Calculated properties

Task: estimate the LAK with a full core hole on r2SCAN geometries result for an O atom (neighbours Ga at 1.83 Å (which has 5 O), In at 2.11 Å (5 O), In at 2.20 Å (6 O)) in amorphous InGaZnO4 (cooled at 3 K/ps) (defect-free, quenched sample 1, 1 eV broadening, energy scale calibrated to ZnO's measured peak) (remark: such values missed their lab check; a learned potential made the glass).
Answer: O K-edge onset energy (σ = 0.25 Mb) 531.79 eV, O K-edge XAS centroid (528–548 eV) 538.13 eV, photon energy of the 1st of 2 absorption maxima at the oxygen K edge 533.5 eV and energy position of oxygen K-edge XANES peak 2 of 2 537.4 eV